r²SCAN run on Ga dangling bond (backed by three N) with added SH near the interface of HfO2 on GaN(0001), 0.7 Å into the GaN from interface 1, the Ga face, (0001), of GaN against HfO2 (remark: one site in one model; the site was built around H, so may be tight; a lower structure may be missing; the passivant also bonds to other atoms; its depth differs with its charge; not checked against measurements) finished: passivation reaction energy (negative if exothermic) exchanging atoms with orthorhombic S8 and H2 molecules (Fermi level at mid-gap of GaN) = -1.06 eV, energy of passivation by H2S with release of 1/2 H2 (exothermic if negative), Fermi level at mid-gap of GaN = -0.78 eV